## trigonal scandium gallium nitride ScGaN₂ (112̄0) surface (P3m1, trigonal), 8.5 Å slab
LDA results
E_vac − E_VBM: 4.66 eV

## Bi₃SbSe₂Te₄, neutral v_Te (next to 1 Bi and 2 Sb) in a sheet, 20-atom simulation cell
PBEsol results
remark: doubtful
E_vac − E_VBM: 5.19 eV

## rutile GeO2 (P42/mnm), (001) surface, 10.2 Å film
PBE results
E_vac − E_VBM: 6.97 eV

## cristobalite-type boron arsenate (100) surface (I4̄, tetragonal), 6.9 Å slab
PBE results
E_vac − E_VBM: 7.02 eV

## rhombohedral Br₃Cl₃Cs₂Ti (112̄0) surface (R3m, rhombohedral), 11.1 Å slab
PBEsol results
E_vac − E_VBM: 6.48 eV

## monoclinic HfSSe (P2₁/m, monoclinic), sheet, 1L
HSEsol results
E_vac − E_VBM: 6.36 eV

## rhombohedral GeSe₂Sn (112̄0) surface (R3m, rhombohedral), 4.1 Å slab
optB88-vdW results
E_vac − E_VBM: 5.06 eV

## half-Heusler BiCoZr (110) surface, 11.0 Å slab
PBE results
E_vac − E_VBM: 3.98 eV

## trigonal Cd₄S₃Se (112̄0) surface (P3m1, trigonal), 8.5 Å slab
PBE results
E_vac − E_VBM: 6.04 eV

## trigonal scandium indium aluminum nitride ScInAl₂N₄ (112̄0) surface (P3m1, trigonal), 5.0 Å slab
B3LYP results
E_vac − E_VBM: 5.49 eV

## tetragonal titanium vanadium oxide TiVO₄ (100) surface (I4̄m2, tetragonal), 5.6 Å slab
r2SCAN results
remark: doubtful
E_vac − E_VBM: 5.06 eV

## monoclinic gallium indium aluminum nitride GaInAlN₃ (100) surface (C2/m, monoclinic), 15.0 Å slab
LDA results
E_vac − E_VBM: 6.88 eV

## As2Sb2SeTe5, sheet
revPBE results
remark: doubtful
E_vac − E_VBM: 4.62 eV

## monoclinic C₃Si₅ (010) surface (Cm, monoclinic), 6.4 Å slab
PBEsol results
E_vac − E_VBM: 4.79 eV

## Al2TeSe, sheet
HSE06+D3(BJ) results
remark: doubtful
E_vac − E_VBM: 5.62 eV

## Ga₂In₂Se₃Te, As_Se (site 3 of 3) in a sheet, 8.33% As substitution
HSE06+D3(BJ) results
remark: doubtful
E_vac − E_VBM: 5.68 eV

## rhombohedral AsGaP₂Se₆ (R3, rhombohedral), sheet, 4-layer slab
optB88-vdW results
remark: doubtful
E_vac − E_VBM: 5.22 eV

## chlorargyrite (silver chloride), (001)-oriented surface, 11.2 Å slab
PBEsol results
E_vac − E_VBM: 5.66 eV
measured: AgCl (Fm-3m): ionisation energy = 6 eV (photoemission threshold)

## monoclinic AlAsN₂O (010) surface (Cc, monoclinic), 5.8 Å slab
PBEsol results
E_vac − E_VBM: 6.17 eV

## Ga6AsP2Sb3 (P31m), (10-10) surface, 6.2 Å film
LDA results
E_vac − E_VBM: 5.20 eV

## InSb3Se3Te3 (Cm), sheet, 2 layers
PBE+D3(BJ) results
remark: doubtful
E_vac − E_VBM: 5.32 eV

## cubic lithium sulfide (110) surface, 10.1 Å slab
PBE results
E_vac − E_VBM: 5.41 eV

## orthorhombic As₃Ga₅P₂ (100) surface (Imm2, orthorhombic), 5.9 Å slab
LDA results
E_vac − E_VBM: 5.28 eV

## trigonal S₂SeZn₃ (112̄0) surface (P3m1, trigonal), 5.8 Å slab
LDA results
E_vac − E_VBM: 6.09 eV